Compound & System & Functional & Remark & Result \\
\hline
pair of neutral Ti and Cs atoms in vacuum & lowest-lying state found, unrestricted orbitals & scalar-relativistic Hartree-Fock & unlike r2SCAN's & N$_α$ − N$_β$ at R = 0.4 Å 3; N$_α$ − N$_β$ at R = 0.7 Å 3; N$_α$ − N$_β$ at R = 0.9 Å 3 \\
pair of neutral Sc and Pd atoms in vacuum & lowest-lying state found, unrestricted orbitals & scalar-relativistic r2SCAN & - & N$_α$ − N$_β$ at R = 0.6 Å 3; N$_α$ − N$_β$ at R = 0.7 Å 1; N$_α$ − N$_β$ at R = 0.8 Å 1; N$_α$ − N$_β$ at R = 0.9 Å 1; N$_α$ − N$_β$ at R = 1 Å 1; N$_α$ − N$_β$ at R = 1.1 Å 1 \\
pair of neutral Ga and Kr atoms in vacuum & lowest-lying state found, unrestricted orbitals & scalar-relativistic r2SCAN & - & N$_α$ − N$_β$ at R = 1.2 Å 1; N$_α$ − N$_β$ at R = 1.3 Å 1; N$_α$ − N$_β$ at R = 1.4 Å 1; N$_α$ − N$_β$ at R = 1.5 Å 1; N$_α$ − N$_β$ at R = 1.6 Å 1; N$_α$ − N$_β$ at R = 1.8 Å 1 \\
pair of neutral Ne and Hf atoms in vacuum & lowest-lying state found, unrestricted orbitals & scalar-relativistic MP2 & less sure, as one determinant describes the pair poorly; unlike r2SCAN's & N$_α$ − N$_β$ at R = 0.9 Å 2 \\
pair of neutral Ar and Kr atoms in vacuum & lowest-lying state found, unrestricted orbitals & scalar-relativistic Hartree-Fock & unlike r2SCAN's & N$_α$ − N$_β$ at R = 1.4 Å 0.00; N$_α$ − N$_β$ at R = 1.5 Å 2 \\
pair of neutral Mg and Se atoms in vacuum & lowest-lying state found, unrestricted orbitals & scalar-relativistic r2SCAN & - & N$_α$ − N$_β$ at R = 1.1 Å 0.00; N$_α$ − N$_β$ at R = 1.2 Å 0.00; N$_α$ − N$_β$ at R = 1.3 Å 0.00; N$_α$ − N$_β$ at R = 1.4 Å 0.00; N$_α$ − N$_β$ at R = 1.5 Å 0.00; N$_α$ − N$_β$ at R = 1.6 Å 0.00 \\
pair of neutral N and I atoms in vacuum & lowest-lying state found, unrestricted orbitals & scalar-relativistic LDA & unlike r2SCAN's & N$_α$ − N$_β$ at R = 0.4 Å 0.00 \\
an isolated pair of neutral Si and Ru atoms & lowest electronic state found, spin-unrestricted & scalar-relativistic r2SCAN & - & N$_α$ − N$_β$ at R = 0.2 Å 2; N$_α$ − N$_β$ at R = 0.25 Å 2; N$_α$ − N$_β$ at R = 0.3 Å 2; N$_α$ − N$_β$ at R = 0.35 Å 2; N$_α$ − N$_β$ at R = 0.4 Å 0.00; N$_α$ − N$_β$ at R = 0.45 Å 0.00 \\
pair of neutral Cr and Mn atoms in vacuum & lowest-lying state found, unrestricted orbitals & scalar-relativistic r2SCAN & - & N$_α$ − N$_β$ at R = 0.25 Å 1; N$_α$ − N$_β$ at R = 0.3 Å 1; N$_α$ − N$_β$ at R = 0.35 Å 1; N$_α$ − N$_β$ at R = 0.4 Å 1; N$_α$ − N$_β$ at R = 0.45 Å 1; N$_α$ − N$_β$ at R = 0.5 Å 1 \\
pair of neutral Cs and Au atoms in vacuum & lowest-lying state found, unrestricted orbitals & scalar-relativistic LDA & unlike r2SCAN's & N$_α$ − N$_β$ at R = 0.5 Å 0.00 \\
pair of neutral Be and O atoms in vacuum & lowest-lying state found, unrestricted orbitals & scalar-relativistic r2SCAN & spin-contaminated, so the true ground state's may differ & N$_α$ − N$_β$ at R = 0.07 Å 0.00; N$_α$ − N$_β$ at R = 0.1 Å 0.00; N$_α$ − N$_β$ at R = 0.125 Å 0.00; N$_α$ − N$_β$ at R = 0.15 Å 0.00; N$_α$ − N$_β$ at R = 0.6 Å 0.00; N$_α$ − N$_β$ at R = 0.7 Å 0.00 \\
pair of neutral Au and Bi atoms in vacuum & lowest-lying state found, unrestricted orbitals & scalar-relativistic r2SCAN & - & N$_α$ − N$_β$ at R = 0.45 Å 0.00; N$_α$ − N$_β$ at R = 0.5 Å 0.00; N$_α$ − N$_β$ at R = 0.7 Å 0.00; N$_α$ − N$_β$ at R = 0.8 Å 0.00; N$_α$ − N$_β$ at R = 0.9 Å 0.00; N$_α$ − N$_β$ at R = 1 Å 0.00 \\